Simulation summary

calcium tin copper oxide (CaSn₂Cu₃O₆) [P4mm, #99]
functional: rev-vdW-DF2
formation energy per atom: -1.22 eV per atom

Mn3AlB4 [Pmmm]
functional: OFR2
remark: doubtful: it includes the strain energy of another functional's geometry
formation energy per atom: -0.39 eV per atom

indium aluminum arsenide (InAl₂As₃) [Cm, #8], Cm-ordered
functional: HSE06 hybrid DFT
formation energy per atom: -0.54 eV per atom

Pt-Ni compound Pt₂Ni [Immm, #71], ferromagnetic order
functional: RPA@PBEsol
remark: doubtful: it includes the strain energy of another functional's geometry
formation energy per atom: -0.06 eV per atom

indium mercury sulfide (In₄HgS₃) [P2/c, #13]
functional: PET-OMAD-S (machine-learned potential)
formation energy per atom: -0.35 eV per atom

tantalum phosphide (TaP) [I4₁md, #109]
functional: HSE06 hybrid DFT
formation energy per atom: -1.10 eV per atom

scheelite-type MoCaO₄ [I4₁/a, #88]
functional: GGA-PBEsol
formation energy per atom: -2.61 eV per atom
measured: formation enthalpy = -1546 kJ/mol, or -2.6705 eV/atom (tetragonal, 298 K)

barium silver bromide (BaAgBr₆) [R-3m, #166]
functional: HSE06 hybrid DFT
remark: doubtful: it includes the strain energy of another functional's geometry
formation energy per atom: -0.90 eV per atom

δ-AuSn [P63/mmc]
functional: RPA@r2SCAN
formation energy per atom: -0.12 eV per atom
measured: formation enthalpy = -30.1 kJ/mol (NiAs type, 298 K)

manganese silicide (Mn₁₂Si₅) [R32, #155]
functional: GGA-PBEsol
formation energy per atom: -0.29 eV per atom

VS₂H [R3m, #160]
functional: r2SCAN meta-GGA
remark: doubtful: it includes the strain energy of another functional's geometry
formation energy per atom: -0.71 eV per atom

VPtS2Se2 [Pm]
functional: r2SCAN+D3(BJ)
remark: doubtful: it includes the strain energy of another functional's geometry
formation energy per atom: -0.66 eV per atom

TaCs₃SeTe₃ [R3m, #160]
functional: r2SCAN meta-GGA
formation energy per atom: -1.11 eV per atom

W-Ir-Ni compound WIrNi₂ [I4/mmm, #139]
functional: DFT-LDA
remark: doubtful: it includes the strain energy of another functional's geometry
formation energy per atom: -0.13 eV per atom

Ti-Mn-Ag compound Ti₈Mn₃Ag [P4/mmm, #123]
functional: SCAN+rVV10
remark: doubtful: it includes the strain energy of another functional's geometry
formation energy per atom: -0.10 eV per atom

Mo-Pd compound MoPd₅ [Cmmm, #65]
functional: HSE06 hybrid DFT
formation energy per atom: -0.10 eV per atom

Mg-Pd-Pt compound Mg₅Pd₄Pt [P4/mmm, #123]
functional: r2SCAN meta-GGA
formation energy per atom: -0.77 eV per atom

calcium cadmium oxide (Ca₃CdO) [Pm-3m, #221]
functional: GGA-PBEsol
formation energy per atom: -1.34 eV per atom

Y2IrPd3 [R-3m]
functional: MACE-MPA-0 (machine-learned potential)
formation energy per atom: -0.75 eV per atom

V-Ru-Co-Ag compound VRuCoAg [Pmmm, #47]
functional: AM05
formation energy per atom: 0.22 eV per atom

zirconium titanium vanadium nitride (ZrTiVN₃) [P3m1, #156]
functional: r2SCAN meta-GGA
formation energy per atom: -1.65 eV per atom

La3CuZrS7 [P63]
functional: HSE06 hybrid DFT
formation energy per atom: -2.01 eV per atom

barium bismuth copper sulfide (BaBiCuS₃) [Cmcm, #63]
functional: GGA-PBEsol
formation energy per atom: -0.98 eV per atom

ordered Ta₀.₇₅Nb₀.₂₅ [Cmcm, #63]
functional: r2SCAN+rVV10
remark: doubtful: it includes the strain energy of another functional's geometry
formation energy per atom: 0.00 eV per atom

Nb₆GeSb [Pm-3, #200]
functional: RPA@r2SCAN
formation energy per atom: -0.34 eV per atom

Ba-Ag-Zn compound Ba₅AgZn₄ [P4/mmm, #123]
functional: HSE06 hybrid DFT
formation energy per atom: -0.16 eV per atom

Na₂Sb₂SeS₃ [R-3m, #166]
functional: PET-OMAD-S (machine-learned potential)
remark: doubtful: the cell's symmetry or starting geometry may have kept it from a lower structure
formation energy per atom: -0.65 eV per atom

Au-Ni-In compound AuNi₂In₂ [I4mm, #107]
functional: HSE06 hybrid DFT
remark: doubtful: it relaxed to a cell whose proportions differ from the given one's by over 8%
formation energy per atom: 0.07 eV per atom

W-Ru-Ni compound W₃Ru₂Ni [P4/mmm, #123]
functional: r2SCAN+rVV10
formation energy per atom: 0.11 eV per atom

Y4PdCu2Zn [R-3m]
functional: r2SCAN+rVV10
formation energy per atom: -0.44 eV per atom

Li-V-Pt-Cd compound LiVPtCd [F-43m, #216]
functional: r2SCAN+rVV10
formation energy per atom: -0.22 eV per atom

Rh-Sn-Pb compound Rh₂Sn₃Pb [Fmm2, #42]
functional: GGA-PBEsol
formation energy per atom: -0.36 eV per atom